gallium zinc oxide (amorphous, 1 Ga per 2 Zn), Ga atom (bonded to 5 O; 3.80 Å from the defect) at an O vacancy holding two H (charge +2; as one H on metal and a hydroxyl; the missing O was bonded to 2 Ga and 1 Zn; nearest metals Ga at 1.8 Å, Ga at 1.9 Å, Zn at 2.3 Å, Zn at 2.7 Å and Zn at 3.6 Å); r2SCAN (remark: such values missed their lab check; a learned potential made the glass); C_Q(⁷¹Ga): 35.7 MHz; EFG asymmetry parameter η: 0.79
indium zinc oxide (amorphous, 5 In per 1 Zn), O atom (bonded to 4 In; 3.10 Å from the defect) at interstitial H (charge -1; as a hydroxyl; nearest metals In at 2.5 Å, In at 2.6 Å, In at 2.6 Å, In at 2.7 Å and In at 3.0 Å); r2SCAN (remark: not checked against measurements; a learned potential made the glass; it may ionize in a larger cell; metals trap two of the electrons, and in HSE06 such forms are almost never as stable as charge +1; includes a lasting rearrangement of the glass; without the cell's charged background, about 0.2 eV higher per unit of positive charge; with the core hole its sign may differ); initial-state chemical shift of the O 1s binding energy from its mean in the defect-free film: 0.22 eV; initial-state O 1s core-level binding energy shift relative to the same atom in the defect-free structure: -0.43 eV